Ca4TiN4 (P-1), electrons by r2SCAN with spin–orbit coupling => Seebeck coefficient at 300 K (doping 1e+18 per cm³) -423 μV/K, Seebeck coefficient at 300 K (doping 1e+19 per cm³) -231 μV/K, Seebeck coefficient at 300 K (doping 1e+20 per cm³) -81 μV/K, Seebeck coefficient at 300 K (doping 1e+21 per cm³) -35 μV/K